Ga₂Ni₂CaB [No. 123] by r²SCAN -> L* 74, a* (CIELAB colour) -2, b* value 6, C* 6
ZnIr₂Mo [No. 123] by r²SCAN -> L* 84, a* (CIELAB colour) -2, b* value 5, C* 6
GaCu₂Ni₉ [No. 123] by r²SCAN -> L* 84, a* (CIELAB colour) 0.00, b* value 3, C* 3
Co₂MoNb₃ [No. 42] by r²SCAN -> L* 83, a* (CIELAB colour) 2, b* value 2, C* 3
Ag₅Ca [No. 216] by r²SCAN -> L* 89, a* (CIELAB colour) -1, b* value 7, C* 7
Sn₄RuSc [No. 140] by r²SCAN -> L* 79, a* (CIELAB colour) -1, b* value 1, C* 2
Sr3Pd7B2 [R-3m] by r²SCAN -> L* 76, a* (CIELAB colour) 0.00, b* value 2, C* 2
Ho2Mo2C3 [C2/m] by r²SCAN -> L* 71, a* (CIELAB colour) 1, b* value 0.00, C* 1
V5MoRu2 [I4/mmm] by r²SCAN -> L* 82, a* (CIELAB colour) 2, b* value 1, C* 2
TeSe₂ [No. 65] by r²SCAN+rVV10 -> L* 79, a* (CIELAB colour) -5, b* value 6, C* 8
ZrPtAu [I4mm] by r²SCAN -> L* 73, a* (CIELAB colour) -5, b* value 0.00, C* 5
GaNi₄Ca₂Si₃ [No. 115] by r²SCAN -> L* 80, a* (CIELAB colour) -4, b* value 7, C* 8
Ni2Ir [P-3m1] by r²SCAN -> L* 86, a* (CIELAB colour) 2, b* value -1, C* 2
Cu₈Mg₃Sc [No. 156] by r²SCAN -> L* 86, a* (CIELAB colour) -1, b* value 5, C* 5
AlGa₂AuCa [No. 44] by r²SCAN -> L* 82, a* (CIELAB colour) -2, b* value 2, C* 2
Sn₂Rh₇Sr₃ [No. 166] by r²SCAN -> L* 81, a* (CIELAB colour) 1, b* value 5, C* 5
ZrCoPdAl [F-43m] by r²SCAN -> L* 75, a* (CIELAB colour) -3, b* value 5, C* 6
Ta₂TiIn₂Se₆ [No. 12] by r²SCAN+rVV10 -> L* 68, a* (CIELAB colour) 2, b* value 9, C* 9
Ta₄BP [No. 124] by r²SCAN -> L* 78, a* (CIELAB colour) 1, b* value 2, C* 3
Sn₂PtPdSr [No. 119] by r²SCAN -> L* 75, a* (CIELAB colour) 3, b* value 17, C* 17
AgNiMg₅ [No. 123] by r²SCAN -> L* 88, a* (CIELAB colour) 0.00, b* value -2, C* 2
Zn₃CaGe₂ [No. 12] by r²SCAN -> L* 80, a* (CIELAB colour) 1, b* value -2, C* 3
Co4InSn6 [I-42m] by r²SCAN -> L* 76, a* (CIELAB colour) -1, b* value -1, C* 2
InCd₃ [No. 221] by r²SCAN -> L* 96, a* (CIELAB colour) 1, b* value 0.00, C* 1
GaCo₄Fe₂Si [No. 166] by r²SCAN -> L* 84, a* (CIELAB colour) -9, b* value 5, C* 11
Ba2SrAg3 [P4/mmm] by r²SCAN -> L* 68, a* (CIELAB colour) -3, b* value -13, C* 14
Pt₄PdSr₂As₃ [No. 115] by r²SCAN -> L* 75, a* (CIELAB colour) -3, b* value 1, C* 3
Zn₅Pt₄Ir [No. 123] by r²SCAN -> L* 80, a* (CIELAB colour) 1, b* value 6, C* 6
Pd₄Mg₂Sc₃ [No. 164] by r²SCAN -> L* 73, a* (CIELAB colour) 5, b* value 5, C* 6
Ga₃CaBa [No. 63] by r²SCAN -> L* 72, a* (CIELAB colour) 5, b* value 5, C* 7
Ni₅Si₃ [No. 193] by r²SCAN -> L* 76, a* (CIELAB colour) -1, b* value 5, C* 5
CaMg2In [Pmmn] by r²SCAN -> L* 85, a* (CIELAB colour) 0.00, b* value 1, C* 1